Simulation summary

We ran DFT (PBEsol) on the point defect V$_\text{F}^{0}$ (site 3 of 4) in F$_6$InTiTl in Cm (36-atom cell, from the pure elements) and found that its E$_f$ is 4.79 eV.

When Cd substituting for Au (site 3 of 3) in MgPd2Au5 in Pbam (1 in 20) is calculated with HISS, the electronic DOS in a window of about ±0.4 eV centered on the Fermi energy is 0.202 states/eV per atom.

We ran r2SCAN meta-GGA on AlAs$_6$In$_5$ in P3m1 and found that its lattice constant a is 4.268 Å and its lattice parameter c is 20.92 Å.

We ran r2SCAN+D3(BJ)-ATM on the (010) facet of InN$_6$Sc$_2$Y$_3$ in Cmmm (14.2 Å film) and found that its ionization energy is 3.46 eV.